Computed values

1. Hf at the coincidence interface of Cu(111) with two sheets of graphene, lowest-energy site, 1 solute per 0.66 nm² of interface area, 12:13 surface unit-cell matching, 16.1° relative rotation, graphene strains -1.5% and -1.5%: r2SCAN+rVV10 (remark: an idealized interface, with no sites tried inside the graphene) distance from the Hf solute to the nearest C atom 2.64 Å, distance from the Hf solute to the nearest Cu atom 2.68 Å, Hf solute charge from Bader analysis 1.60 e, local magnetic moment of the Hf solute from Hirshfeld analysis 0.00 μ_B, Hf solute Voronoi volume 14.8 Å3